DFT results

4H-SiC (P63mc), Co on Si's site, on the hexagonal site of Si, net spin 1 μB at charge 0 and 2 μB at charge -1, in a metastable form at charge -1 | HSE06 | (-/0) defect level above the top of the valence band: 1.28 eV | (-/0) defect level below the bottom of the conduction band: 1.86 eV